Calculated properties

We ran r2SCAN+rVV10 on Tl4TeO5 in P21 and found that its formation enthalpy is -0.95 eV per atom.
When MnFeIr4 in Pmmm is calculated with r2SCAN, the formation enthalpy is -0.13 eV per atom.
We ran r2SCAN on Pd2O3 in R-3c and found that its formation enthalpy is -0.37 eV per atom.
When LiBC in F-43m is calculated with PBE, the formation enthalpy is 0.21 eV per atom.
When CrCoGe in P63/mmc is calculated with PBE, the formation enthalpy is -0.12 eV per atom.
When Tl2PbSb2O5 in Cm (non-spin-polarized) is calculated with vdW-DF-cx, the formation enthalpy is -1.07 eV per atom.
We ran PBE on Y5Au2Sb in I4/mcm and found that its formation enthalpy is -0.80 eV per atom.
We ran PBE on BeAl2C2 in P63mc and found that its formation enthalpy is -0.10 eV per atom.
We ran r2SCAN on CuSbF7 in Imma and found that its formation enthalpy is -2.26 eV per atom.
We ran r2SCAN+U on Ba2FeAlO6 in P63mc and found that its formation enthalpy is -2.56 eV per atom.
When CaAlO(BO3) in Ccc2 is calculated with r2SCAN, the formation enthalpy is -3.14 eV per atom.
When Th3N4 in R-3m is calculated with PBE, the formation enthalpy is -1.58 eV per atom. In experiments on it, the formation enthalpy is -1315 kJ/mol (298 K).
When As2O2Cl6 in C2/m is calculated with r2SCAN+rVV10, the formation enthalpy is -0.82 eV per atom.
When Na2MgGaF6 in R-3 is calculated with r2SCAN+U, the formation enthalpy is -2.95 eV per atom.
When CuCdO2 in I4/mcm is calculated with r2SCAN, the formation enthalpy is -0.93 eV per atom.
When La2NiMnO6 in P21/c is calculated with r2SCAN+U, the formation enthalpy is -2.84 eV per atom.
When GdMg2Au3 in P-3m1 is calculated with r2SCAN, the formation enthalpy is -0.69 eV per atom.
When Rb2Mn3Se4 in Cm is calculated with r2SCAN, the formation enthalpy is -1.18 eV per atom.
We ran r2SCAN on ScRh2PdB in Pmma and found that its formation enthalpy is -0.79 eV per atom.
We ran r2SCAN on Nb2ReIr in Fm-3m and found that its formation enthalpy is -0.28 eV per atom.
When NbNiP in P-62m is calculated with r2SCAN, the formation enthalpy is -0.85 eV per atom.
When Np2O2Te in I4/mmm is calculated with PBE, the formation enthalpy is -2.23 eV per atom.
When CaBiO3 in Pnma is calculated with r2SCAN, the formation enthalpy is -1.97 eV per atom.
We ran r2SCAN+rVV10 on NaYTe2 in I41/amd and found that its formation enthalpy is -1.54 eV per atom.
We ran r2SCAN+U on CaCo3O4 in Pmn21 and found that its formation enthalpy is -1.70 eV per atom.
We ran r2SCAN+rVV10 on Cs2NaCuSe6 in C2 and found that its formation enthalpy is -0.69 eV per atom.
We ran r2SCAN+U on lithiated spinel LiTiO2 (non-spin-polarized) and found that its formation enthalpy is -2.77 eV per atom.
We ran r2SCAN+U+rVV10 on Fe2RuO3Cl4 in Immm and found that its formation enthalpy is -1.22 eV per atom.
When NbBS in P-3m1 is calculated with r2SCAN, the formation enthalpy is -1.04 eV per atom.
We ran r2SCAN+U on MnF3 in R-3m and found that its formation enthalpy is -2.61 eV per atom. As measured, MnF3 (C2/c) has a formation enthalpy of -1071 kJ/mol, or -2.775 eV/atom (298.15 K).
When Y4O4S3 in Amm2 is calculated with r2SCAN, the formation enthalpy is -3.17 eV per atom.
When Sr3SbBr3 in Pm-3m is calculated with HSEsol, the formation enthalpy is -1.96 eV per atom.